Task: estimate the r²SCAN+rVV10 result for cesium vanadium selenide (Cs3VSe4) [Pnma].
Answer: bulk modulus B 17 GPa

Q: What does DFT (r2SCAN) give for Eu3GaO [P21/m]?
A: The bulk modulus B is 47 GPa.

Task: estimate the DFT (r2SCAN) result for Pb2AcBr2F5 [C2/m].
Answer: shear modulus 19 GPa and Young's modulus of elasticity 49 GPa

Task: estimate the DFT (r2SCAN) result for TiV2Tc3 [P4/mmm].
Answer: magnetic moment 0.00 μB/atom

Task: estimate the r²SCAN+rVV10 result for GdBi10CrGe12Te36 [C2].
Answer: shear modulus 13 GPa and Young's modulus of elasticity 33 GPa

Task: estimate the DFT (r2SCAN) result for cobalt germanide (Co4Ge) [I4/m].
Answer: E_f -0.01 eV/atom

Task: estimate the DFT (r2SCAN) result for a (21-31)-oriented surface of scandium aluminum oxide (Sc3AlO6) [R-3].
Answer: non-dissociative H2 adsorption energy with the r2SCAN functional -0.25 eV

Q: What does DFT (r2SCAN) give for a (001)-oriented surface of Ta3Ag2 intermetallic [C2/m]?
A: The electron work function is 4.00 eV.